Calculated properties

1. Zr5Ag2H8 (space group I4/mmm, no. 139), (105) facet: GGA-PBEsol surface energy per unit area 1.61 J m⁻²
2. NaCl-type AmTe: r²SCAN+rVV10 shear modulus 27 GPa, modulus of elasticity 68 GPa
3. KZr2O2N (space group R-3m, no. 166), (0001) facet: r²SCAN surface energy per unit area 0.38 J m⁻²
4. Tl3Zr6N4 (space group P6_3/mmc, no. 194): r²SCAN calculated band gap 0.00 eV
5. Sr39LaCu15HgO64 (space group Cm, no. 8): r²SCAN+U mean atomic volume 14.2 A^3/atom
6. Sc5Te4Se4 (space group C2/m, no. 12): r²SCAN+rVV10 shear modulus 23 GPa, modulus of elasticity 57 GPa
7. Cu5Al25TeS39 (space group P1, no. 1): derived from HSE06, and from the study of doping limits (r²SCAN+rVV10, against HSE06's band edges) energy span from the hole-doping limit to the electron-doping limit 1.04 eV
8. RbBaBiF6 (space group Cc, no. 9): PET-MAD corrected by r²SCAN+U, by classical dynamics F diffusion activation energy E_a (pristine crystal, MD with a DFT-corrected MLIP) 0.32 eV, log₁₀ F tracer diffusivity (or upper bound) in the defect-free crystal at 800 K from MD with a DFT-corrected potential -5.08 cm²/s, log F-ion conductivity (or upper bound) of the defect-free crystal at 800 K -0.11 log₁₀ of S/cm